DFT results

## HfSn2PtS8 (C2/m), ε_biax = +3% in the (100) plane, all other strains zero
HSE06 results
wavenumber of the lowest-lying optical phonon at the Brillouin zone centre (negative if imaginary): 21.14 cm-1

## MgPdAu6 (I4/mmm)
EAM (force field) results
wavenumber of the lowest-lying optical phonon at the Brillouin zone centre (negative if imaginary): 56.79 cm-1

## V6PtAl (Pm-3)
HSE06 results
wavenumber of the lowest-lying optical phonon at the Brillouin zone centre (negative if imaginary): 150.0 cm-1

## Rb3AuSeS (R3c)
r²SCAN results
wavenumber of the lowest-lying optical phonon at the Brillouin zone centre (negative if imaginary): 45.70 cm-1
ε∞ (isotropic average): 3.356
orientationally averaged refractive index in the long-wavelength limit: 1.832
double refraction (ne − no): 0.297

## ScZn2Al3 (P6/mmm)
HSE06 results
wavenumber of the lowest-lying optical phonon at the Brillouin zone centre (negative if imaginary): 35.58 cm-1

## Ta2Co3Cu (R-3m), +6.75% shear deformation between [0001] and [1-100]
CHGNet 0.3.0 (machine-learned potential) results
wavenumber of the lowest-lying optical phonon at the Brillouin zone centre (negative if imaginary): -74.96 cm-1

## CoPtSe4 (P2/m)
rVV10 results
wavenumber of the lowest-lying optical phonon at the Brillouin zone centre (negative if imaginary): 105.5 cm-1

## BaNi2Ge2O7 (I4/mmm)
SevenNet-0 (machine-learned potential) results
remark: not the ground state
wavenumber of the lowest-lying optical phonon at the Brillouin zone centre (negative if imaginary): -119.0 cm-1

## AcLuS3 (Cmcm)
MACE-MPA-0 (machine-learned potential) results
wavenumber of the lowest-lying optical phonon at the Brillouin zone centre (negative if imaginary): 50.75 cm-1

## AlFBrI (R3m)
rVV10 results
wavenumber of the lowest-lying optical phonon at the Brillouin zone centre (negative if imaginary): -186.0 cm-1

## BaLaAg2Sn2 (P-3m1)
MACE-MPA-0 (machine-learned potential) results
wavenumber of the lowest-lying optical phonon at the Brillouin zone centre (negative if imaginary): 42.71 cm-1

## Cd2Zr3O8 (C2/m)
HSE06 results
wavenumber of the lowest-lying optical phonon at the Brillouin zone centre (negative if imaginary): 90.48 cm-1